transition-state theory on optB88-vdW//r2SCAN+rVV10 run on Ru(0001) (clean surface), reaction [C6H15O3Si]* + Hf(NEtMe)4 → NEtMe* + [C6H15O3Si]Hf(NEtMe)3* (Hf(NEtMe)4 = tetrakis(ethylmethylamido)hafnium) at a full inhibitor layer of trimethoxy(propyl)silane (bound by Si(nPr)(OMe)3 → SiC6H15O3* + ½ H2; 1.9 per nm²), 1.57 nm² cell, gas at 10 Pa (remark: not checked against measurements; with estimated vibrations) finished: log10 of the net rate per site in s⁻¹, ignoring competing reactions (150 °C) = -25.8, log10 of the net rate per site in s⁻¹, ignoring competing reactions (250 °C) = -22.2, log10 of the net rate per site in s⁻¹, ignoring competing reactions (350 °C) = -19.7
HSE run on Cl_O in amorphous In-Ga-Zn-O (In:Ga:Zn = 1:3:2), mean over sites, Fermi level at the conduction band minimum, against ½Cl2 and ½O2 (remark: a learned potential made the glass; not checked against measurements; some of its traps are shallow in r2SCAN, and may ionise in a larger cell) finished: formation energy (charge -1) = 2.94 eV
PBEsol + Landauer transport run on O interstitial at the asymmetric Σ27 (1 -4 1)/(-11 -4 5) grain boundary in bcc Mo (θ = 35.4°), site ranked 46 of 87 from the most stable by a learned potential, 0.79 solute atoms per nm² (remark: the same calculation in r2SCAN missed its lab check on pure metals' clean boundaries; the solute changed the boundary's structure) finished: specific resistance added to the clean boundary's = 0.047 fΩ m², specific resistance = 0.955 fΩ m², mean electron reflection probability (incident from the (1 -4 1) grain) = 54.9 %, mean electron reflection probability (incident from the (-11 -4 5) grain) = 54.3 %, Landauer conductance per area = 0.5717 ×10¹⁵ S/m²
r2SCAN-D4//PBE0-D3(BJ) run on gas-phase reaction InMe2(OH) → InMe2 + OH (remark: not checked against measurements) finished: bond dissociation enthalpy at 298 K = 377.4 kJ/mol
binary-encounter-Bethe (BEB) theory on Hartree-Fock orbitals with an ωB97M-V threshold run on gaseous GaH2Cl, name: chlorodihydridogallium (remark: not checked against measurements) finished: electron-impact ionization rate coefficient (Maxwellian electrons, kT = 2 eV) = 1.3e-16 m³/s, electron-impact ionization rate coefficient (Maxwellian electrons, kT = 3 eV) = 1.3e-15 m³/s, electron-impact ionization rate coefficient (Maxwellian electrons, kT = 5 eV) = 9.4e-15 m³/s, electron-impact ionization rate coefficient (Maxwellian electrons, kT = 10 eV) = 5e-14 m³/s
r2SCAN-D4//ωB97X-D3(BJ) run on Cl⁻ + Si(NH2)2⁺ ion-pair channel of gas-phase SiCl(NH2)2 under electron impact (remark: not checked against measurements) finished: thermochemical threshold energy at 0 K = 7.44 eV
LAK run on interstitial O in a stack of amorphous HfO2 between TaN(001) electrodes, 6.6 Å from the electrode's outer plane at interface 1, in the amorphous HfO2, 8.0×10¹³ per cm² (remark: one site in one model; the defect moves or rebonds away from this site; includes a wider rearrangement of the stack; only one void was searched; not checked against measurements) finished: formation energy at the electrode's Fermi level (against O2 molecules) = -3.93 eV
HSE06 on r2SCAN+rVV10 geometries run on nonpolar Pbcn phase of HfO2 with 3.12% cation-site Gd and 1.56% anion-site F substitution, stress-free, one quasi-random Hf31GdO63F cell (remark: not checked against measurements) finished: energy relative to the polar Pca21 phase = 1.6 meV per formula unit
r2SCAN+rVV10 run on (Al,Ti):HfO2, tetragonal P42/nmc, 12.5% Al plus 6.25% Ti cation-site substitution with compensating vacancies on 3.12% of O sites, stress-free, one quasi-random Hf26Al4Ti2O62 cell (remark: the tetragonal cell is distorted, and is tetragonal only on average) finished: mean Born effective charge of Al = 3.09 e, mean Born effective charge of Hf = 5.16 e, mean Born effective charge of Ti = 4.93 e, mean Born effective charge of O = -2.52 e
transition-state theory on r2SCAN+rVV10 run on amorphous SiO2 surface with an OH density of 4.1 nm⁻², reaction W(CO)6 → W(CO)5* + CO, 1.45 nm² cell, gas at 10 Pa (remark: this method missed its lab check on sticking probabilities; one patch of a glass that a learned potential made; the slab has a lower form) finished: log10 of the net rate per site in s⁻¹, ignoring competing reactions (150 °C) = -8.3, log10 of the net rate per site in s⁻¹, ignoring competing reactions (250 °C) = -6.9, log10 of the net rate per site in s⁻¹, ignoring competing reactions (350 °C) = -5.8, log10 of the net rate per site in s⁻¹, ignoring competing reactions (450 °C) = -5.1
r2SCAN with half a core hole run on InGaZnO4 (amorphous), O atom (neighbours In at 2.05 Å (which has 6 O), In at 2.12 Å (5 O), In at 2.13 Å (6 O)), defect-free, quenched sample 6, 1 eV broadening, energy scale calibrated to ZnO's measured peak (remark: such values missed their lab check; a learned potential made the glass) finished: onset of the O K-edge absorption (where the cross-section reaches 0.25 Mb) = 531.16 eV, centroid of the O K-edge absorption (over 528 to 548 eV) = 538.37 eV, peak energy of the O K-edge absorption (1st of 3 peaks) = 532.7 eV, peak energy of the O K-edge absorption (2nd of 3 peaks) = 538.4 eV, peak energy of the O K-edge absorption (3rd of 3 peaks) = 546.5 eV
optB88-vdW//rev-vdW-DF2 run on reaction SiH3Cl* → SiH3* + Cl* on Si-terminated NiSi2(111) precovered with 3.3 (EtCp) per nm², 1.54 nm² cell (remark: the same calculation in rev-vdW-DF2 missed its lab check on clean surfaces' barriers; the layer rearranges into a lower form than its reference; the layer has a lower arrangement that the search missed; the barrier may be too high, as the path starts above the reactants' lowest state; the surface itself rearranges; the search may have missed a lower arrangement of the layer) finished: reverse activation barrier from the separately adsorbed products = 1.48 eV
RPBE//r2SCAN+rVV10 run on Cu(111) + 27.3 O/nm² (adsorbed on the bare surface), removal of one surface atom as CuO(g), 0.66 nm² cell (remark: not checked against measurements; a rebuilt layer, which a real surface needn't reach; an upper bound) finished: removal energy (at the easiest site found, with any ligands taken from the surface) = 4.11 eV
PBE0-D3(BJ)//ωB97X-D3(BJ) run on the gas-phase dissociative ionization e⁻ + MgI(OH) → Mg(OH)⁺ + I + 2 e⁻ (remark: not checked against measurements) finished: thermochemical threshold energy at 0 K = 10.93 eV
PBEsol + Boltzmann transport run on intermetallic YPd (Cmcm, No. 63) (remark: the same calculation in r2SCAN missed its lab check) finished: phonon-limited resistivity at 673 K (along a) = 33.6 μΩ cm, phonon-limited resistivity at 673 K (along b) = 57.4 μΩ cm, phonon-limited resistivity at 673 K (along c) = 24.2 μΩ cm, phonon-limited resistivity at 673 K (averaged over directions) = 33.9 μΩ cm
optB88-vdW//rev-vdW-DF2 run on decomposition of Pt(CH2)* to Pt* + CH2* over silicon-terminated PtSi(011) (indexed with b < a < c) (remark: the same calculation in rev-vdW-DF2 missed its lab check; the saddle has no imaginary mode on a rigid slab) finished: activation barrier from the adsorbed reactant = 0.48 eV